| compound | space group | system | theory | remark | result |
|---|---|---|---|---|---|
| Al in place of one Sc atom 4.9 Å below the Al/Sc-terminated Al3Sc(111) surface | - | - | r2SCAN+rVV10 on rescaled rev-vdW-DF2 geometries | the same calculation in rev-vdW-DF2 missed its lab check on pure metals | substitution energy (Al taken from solid Al, Sc returned to solid Sc) 2.80 eV |
| InGaZnO₄ with an amorphous structure | - | O atom (bonded to 1 In and 2 Zn; to 1 In and 3 Zn without the defect; 2.36 Å from the defect) at an O vacancy (charge +2; the missing O was bonded to 1 Ga and 3 Zn; nearest metals Zn at 2.1 Å, Zn at 2.1 Å, Ga at 2.1 Å, Zn at 2.3 Å and Ga at 3.1 Å) | r²SCAN | not checked against measurements; a learned potential made the glass; without the cell's charged background, about 0.2 eV higher per unit of positive charge; with the core hole its sign may differ | initial-state O 1s binding-energy shift (relative to its element's mean in the defect-free film) -0.68 eV; initial-state O 1s binding-energy shift (relative to the same atom without the defect) -0.06 eV |
| the CsCl-type RhAl(110) / 8 O atoms per nm² / CsCl-type RhAl(110) junction | - | listed from the bottom up, close-packed rows parallel | r²SCAN | this method missed its lab check; an idealized interface; the parted faces rebuild; a lower structure may exist | work of separation (at the weakest cut) 2.38 J/m² |
| β-Si₃N₄(0001) with a mixed termination of 6.0 OH nm⁻² and 6.0 NH nm⁻² | - | etch step (*N)2(*NH)Si(OH) + H2O(g) → (*N)(*NH)Si(OH)2 + *NH (H2O breaking the Si-N back bond (to *N)), periodic slab with a lateral area of 1.50 nm² | transition-state theory on HSE06-D3(BJ)//r2SCAN+rVV10 with a CCSD(T) cluster correction | r2SCAN+rVV10 missed its lab check on barriers; the surface is metastable, as it has a lower form | log10 of the rate of crossing the barrier in s⁻¹ (from the gas at 1 Torr, per free site, 25 °C) -24.6; log10 of the rate of crossing the barrier in s⁻¹ (from the gas at 1 Torr, per free site, 250 °C) -13.4; log10 of the rate of crossing the barrier in s⁻¹ (from the gas at 1 Torr, per free site, 600 °C) -7.3; log10 of the rate constant of crossing the barrier in s⁻¹ (from the adsorbed state, 25 °C) -22.3; log10 of the rate constant of crossing the barrier in s⁻¹ (from the adsorbed state, 250 °C) -7.5; log10 of the rate constant of crossing the barrier in s⁻¹ (from the adsorbed state, 600 °C) 0.3 |
| diffusion of the Si self-interstitial along the (211) twin boundary in C11b WSi2 | - | - | PBEsol | not checked against measurements | migration barrier (along [1-20]) 1.03 eV; migration barrier (along [21-5]) 1.03 eV; migration barrier in the easiest direction minus the bulk's 0.60 eV; migration barrier in the easiest direction minus the bulk's, plus the segregation energy -3.84 eV |
| diamond (carbon) | - | F on a lattice site (F_C), charge -1, spin 1, about C3v symmetry, nucleus: C with 4 C at 1.53 to 1.55 Å, 2.34 Å from the atom with the most spin, mean of 6 alike | HSE06 | - | isotropic ¹³C hyperfine coupling a 14.4 MHz; axial ¹³C hyperfine coupling b (A∥ = a + 2b) 1.57 MHz; net spin on the atom (in its Voronoi cell) 0.025 electrons; net s spin on the atom (in its PAW sphere) 0.004 electrons; net p spin on the atom (in its PAW sphere) 0.014 electrons |
| H-terminated Si(100)-(2×1) (one H per dimer atom) | - | band of the rock of CH3 bonded to Si (the highest in wavenumber of 3 such; 3 modes per cell) at the reacting site after the step Si-H* + SiMe3Cl → Si-SiMe3* + HCl, lateral cell size 1.2 nm² | PBEsol | not checked against measurements; the product may have lower forms; rough, from few k-points | infrared intensity (per cell, summed over both in-plane directions) 210 km/mol |
| aqueous cleavage of the Si-O bond of Si(OH)3-OAs(OH)2 (a cluster model of arsenic-doped oxide) by F⁻ | - | 1 M etchant, 3 more waters treated explicitly, associative channel | ωB97M-V/SMD//B3LYP-D4 | this method missed its lab check | electronic energy of the reactant complex relative to the separated reactants -69.7 kJ/mol; electronic energy of the first transition state relative to the separated reactants (Si-F forms) -41.6 kJ/mol; electronic energy of the intermediate relative to the separated reactants (adduct) -59.3 kJ/mol; electronic energy of the second transition state relative to the separated reactants (Si-O breaks) -35.1 kJ/mol; electronic energy of the product complex relative to the separated reactants -51.0 kJ/mol |
| wurtzite ZnO | P63mc | N on O's site, charge -1, no free-carrier scattering, 1e20 defects/cm³, averaged over directions | HSE06 (partly with r2SCAN force constants) + T-matrix and Boltzmann transport | the same calculation in r2SCAN missed its lab check on dopants that give free carriers; the defect's scattering is probably a little low | lattice thermal conductivity at 200 K 86.0 W/(m K); lattice thermal conductivity at 400 K 35.5 W/(m K); lattice thermal conductivity at 600 K 21.3 W/(m K) |
| the gas-phase reaction Mo(NtBu)2(StBu)2 + H2 → Mo(NtBu)2H(StBu) + tBuSH | - | - | r2SCAN-D4//PBE0-D3(BJ) | not checked against measurements | reaction enthalpy at 298 K 108.1 kJ/mol |
| orthorhombic (Pca2_1) Hf₀.₅Zr₀.₅O₂(111) ferroelectric capacitor with Ru(0001) electrodes at zero bias | - | 6 cation planes thick, ordered alloy, hcp Ru strained to fit the film, abrupt single-domain model, polarization counted from cubic fluorite, polarized from bottom to top, with one O vacancy just under cation plane 6 from the bottom (by its place in the cubic fluorite), on a site that is threefold in the bulk, one per 45 Å², neutral cell | PBEsol with a finer k-mesh on r2SCAN+rVV10 geometries | not checked against measurements | vacancy formation energy (relative to O2 at 0 K, uncorrected) 4.66 eV |
| single Cr atom on free-standing monolayer 1H-MoSe₂ with one Se of the top layer substituted by O | - | adsorbed from above, 81-atom sheet supercell | r2SCAN+rVV10 | - | highest filled level relative to the vacuum (on the atom's side) -4.21 eV; lowest empty level relative to the vacuum (on the atom's side) -4.03 eV |
| Al(111) surface carrying 14.5 adsorbed nitrogen atoms per nm², with no termination before adsorption | - | reaction NH3(g) → N(surface) + 3/2 H2(g), lateral cell area of 0.83 nm² | r2SCAN+rVV10 | this method missed its lab check; a rebuilt layer, which a real surface needn't reach | mean reaction energy (from zero up to this coverage) -1.23 eV |
| hydrogen-terminated Si(110) surface | - | neutral As atom on Si's site, 1.25 nm² slab cell | HSE06-D3(BJ)//r2SCAN+rVV10 | r2SCAN+rVV10 missed its lab check; its electronic state is in doubt | segregation energy from the sixth atomic layer to the top atomic layer (negative if favourable) 0.43 eV; segregation energy from the sixth atomic layer to the second atomic layer (negative if favourable) 0.12 eV; segregation energy from the sixth atomic layer to the third atomic layer (negative if favourable) 0.04 eV; segregation energy from the sixth atomic layer to the fourth atomic layer (negative if favourable) 0.00 eV; segregation energy from the sixth atomic layer to the top atomic layer, with that site's H gone to the gas as ½ H2 (negative if favourable) -0.96 eV |
| bare (001) surface of the monoclinic polymorph of WO₃ | - | ordered monolayer of the phosphonic acid C11H25O3P (R-PO(OH)2 → RPO3H* + H*, R = undecyl, H* on a surface anion) | optB88-vdW on rev-vdW-DF2 geometries | this kind of calculation missed its lab check; at one density or more, protons moved, so the layer isn't quite the equation's product | packing density with the lowest energy per molecule (out of 1.84 and 3.69) 3.69 molecules/nm² |
| third transition state in the aqueous cleavage of the Si-H bond of Si(GeH3)2(SiH3)-H (a cluster model of SiGe) by OH⁻ | - | 3 further explicit waters, etchant at 1 mol/L, associative path; at this point: H transfer | B3LYP-D4/C-PCM | - | Si-H distance (bond to the leaving group) 3.380 Å; magnitude of the imaginary frequency 696 cm-1 |
| B segregated to the Σ7 (21-30)[0001] symmetric tilt GB in hexagonal close-packed Ru | - | interstitial occupancy, solute areal density of 3.28×10¹⁴ cm⁻² | LAK + Landauer transport | the same calculation in r2SCAN missed its lab check on pure metals' clean boundaries; the solute changed the boundary's structure; may not be converged | specific resistance added to the clean boundary's 0.162 fΩ m²; specific resistance 0.741 fΩ m²; mean electron reflection probability 52.1 %; Landauer conductance per area 0.7026 ×10¹⁵ S/m² |
| interstitial H in amorphous In-Ga-Zn oxide (In:Ga:Zn = 1:2:1) | - | 32 sampled sites that can trap electrons, Fermi level at the conduction band minimum | r²SCAN | a learned potential made the glass | share of sites whose stable charge is +1 100 % |
| the gas-phase abstraction PtCl2(CO)2 + SiCl3 → PtCl(CO)2 + SiCl4 | - | - | PW6B95-D3(BJ)//ωB97X-D3(BJ) | the same calculation in ωB97M-V missed its lab check on transition metals' reaction enthalpies; strong spin-orbit coupling is left out | reaction enthalpy at 298 K -131.0 kJ/mol |
| gaseous OsOCl3⁻ | - | singlet, anion of: trichlorooxoosmium | ωB97X-D3(BJ) | - | zero-point energy 0.172 eV; lowest harmonic wavenumber 59 cm-1; highest harmonic wavenumber 1006 cm-1 |
| α-aluminum oxide | - | F interstitial (Fᵢ), lowest-energy structure on the migration pathway | PBEsol | not checked against measurements | relaxation volume (charge -1, Fermi level at the valence band top) 8.6 Å³; relaxation volume (charge -1, Fermi level at the conduction band bottom) 0.4 Å³ |
| missing oxygen atom in amorphous In-Ga-Zn oxide with In, Ga and Zn in the atomic ratio 4:2:3 | - | 168-atom cell, configuration 3, Fermi energy at the conduction band edge, ½O₂ reference | r²SCAN | a learned potential made the glass; not checked against measurements; corrected for the glass's own relaxation | formation energy at the most stable site (charge +2) 1.52 eV |
| OH adsorbed on the O-precovered (10.4 nm⁻²), Ni/Si-terminated NiSi(111) surface | - | simulation cell of 1.16 nm² in the surface plane | optB88-vdW//rev-vdW-DF2 | the same calculation in rev-vdW-DF2 missed its lab check on clean surfaces; the surface itself rearranges; the layer rearranges into a lower form than its reference; the search may have missed a lower arrangement of the layer; may include a further rebuilding of the surface | formation energy (against H2O(g) and H2(g)) -1.43 eV; change in adsorption energy from the clean surface (positive if weaker) 0.02 eV |
| thermal ALD of RhSi on Si-terminated MnP-type RhSi(011) (axes b < a < c) from Rh(acac)(CO)2, then SiH4, then H2 | - | doses: 10 Pa for 2 s then 100 Pa for 10 s then 100 Pa for 10 s, with 5 s purges, acac: acetylacetonate | a mean-field microkinetic model on optB88-vdW//rev-vdW-DF2 (worse than guessing on published processes) | this model missed its lab check; growth from the precursor alone may be false; the precursor already loosens a ligand as it lands; the model has no sink for the precursor's carbon, so any that stays limits growth; no growth of RhSi, with solid SiO2 favoured; that may be false, as this functional puts deposition too far uphill | net Rh growth per cycle (200 °C) 0.00 atoms/nm²; net Si growth per cycle (200 °C) 0.00 atoms/nm² |
| outward diffusion of H at the ferromagnetic Co(0001) surface | - | 2.1 H atoms/nm², from its most stable site up to 2.15 Å deep to that on the surface, no tunneling | BEEF-vdW + harmonic transition-state theory on rescaled rev-vdW-DF2 geometries and vibrations | - | log10 of the rate constant in s⁻¹ (200 °C) 11.1; log10 of the rate constant in s⁻¹ (300 °C) 11.4; log10 of the rate constant in s⁻¹ (400 °C) 11.7 |
| gas-phase dissociative electron attachment e⁻ + ZrCpCl2 → ZrCl2⁻ + Cp | - | - | ωB97M-V//ωB97X-D3(BJ) | not checked against measurements | thermochemical threshold energy at 0 K 3.24 eV |
| pristine W(110) | - | O atom (bonded to N, and to W of the surface) of intact adsorbed NO, adsorbed at an areal density of 0.88/nm² | RPBE ΔSCF on r2SCAN+rVV10 geometries | its lab check passed, but had no case like this; at best metastable, as a reacted form is lower | core-level O 1s binding energy (from the Fermi level, calibrated to one measured line) 530.83 eV |
| tetragonal (P42/nmc) Hf0.5Zr0.5O2 with Si on 6.25% of the cation sites | - | clamped to the polar phase's (111) plane at -2% biaxial strain, in its own lowest orientation, one quasi-random Hf15Zr15Si2O64 cell | r²SCAN | not checked against measurements; the tetragonal cell is distorted, and is tetragonal only on average | computed band gap (counting any defect levels) 4.66 eV |
| α-cristobalite SiO₂(101) surface with 4.9 single silanol groups per nm² | - | C atom (in C6H17HfN2; bonded to 3 H and C; one of 2 alike) of the adsorbed product of the step O-Hf(NEtMe)3* + H2 → O-HfH(NEtMe)2* + HNEtMe (earlier: Hf(NEtMe)4 binds at O-H and loses NEtMe as HNEtMe), adsorbed at an areal density of 0.61/nm² | r2SCAN on r2SCAN+rVV10 geometries | the product may have lower forms | Bader charge of C (ground state) 0.09 e; Bader charge of C (with the core hole, counting its charge) -1.08 e; adsorbate's gain of Bader electrons with the core hole (which overstates the charge transfer) 0.05; range of the initial-state C 1s shifts over the like atoms (highest less lowest) 0.19 eV |
| the reaction 2 Ni(iPr-dad)2(g) + SiHCl3(g) → Ni2Si(s) + 4 CH3CHCH2(g) + 4 CH3CN(g) + 4 C2H4(g) + 4 HCN(g) + 3 H2(g) + 3 HCl(g) | - | iPr-dad: 1,4-diisopropyl-1,4-diazabutadiene | RPBE//rev-vdW-DF2 | this method missed its lab check, putting depositions too far uphill | electronic reaction energy 10.20 eV; reaction free energy with each gas at 1 bar (200 °C) -6.88 eV; reaction free energy with each gas at 1 bar (300 °C) -9.98 eV; reaction free energy with each gas at 1 bar (400 °C) -13.08 eV |
| amorphous HfO2 with 6.7 OH per nm² | - | reaction O-H* + Hf(OtBu)4 → O-Hf(OtBu)3* + tBuOH (Hf(OtBu)4 = tetrakis(tert-butoxo)hafnium) at a full inhibitor layer of acetic acid (bound by AcOH + OH* → C2H3O2* + H2O; 6.7 per nm²), less one molecule per cell,, 1.19 nm² cell, gas at 10 Pa | transition-state theory on rev-vdW-DF2//r2SCAN+rVV10 | not checked against measurements; a higher saddle may lie on the way; a surface atom is drawn up, over an unknown barrier; an unconfirmed saddle; crowded by its periodic images; one patch of a glass that a learned potential made; with estimated vibrations | log10 of the net rate per site in s⁻¹, ignoring competing reactions (150 °C) -11.5; log10 of the net rate per site in s⁻¹, ignoring competing reactions (250 °C) -10.3; log10 of the net rate per site in s⁻¹, ignoring competing reactions (350 °C) -9.5 |
| gas-phase fragmentation [HfCl₃(NiPr₂)]⁺ → [HfCl₃]⁺ + NiPr₂ | - | - | ωB97M-V//ωB97X-D3(BJ) | not checked against measurements | dissociation energy at 0 K 3.88 eV |